First-principles data

Crystal	Space group	System	Theory	Remark	Result
InMe3 on the adsorbate-free Ru(10-10) surface	-	coverage 1.09 per nm², reacted: split into InCH3 (on Ru) and 2 × CH3 (on Ru), 2 In-C bonds opened	r²SCAN+rVV10	this method missed its lab check	adsorption energy of the reacted state relative to the gas-phase molecule (negative if exothermic) -4.75 eV
MoP	P-6m2	Rh migration by the interstitial mechanism	PBEsol on r²SCAN geometries	not checked against measurements	migration energy along [001] 1.86 eV; barrier to long-range 3D migration 2.40 eV; solution energy at the highest saddle point, relative to bulk Rh 6.49 eV